- wurtzite ZnO (P6_3mc), point defect Ba_Zn, charge state 0, 1×10²⁰ defects per cm³: HSE06 (partly with r2SCAN force constants) + T-matrix and Boltzmann transport (remark: the same calculation in r2SCAN missed its lab check; the longest shear waves are probably too slow) mean phonon-defect scattering rate from the mass change alone (0.5 THz) 0.014 ns⁻¹, mean phonon-defect scattering rate from the mass change alone (1 THz) 0.24 ns⁻¹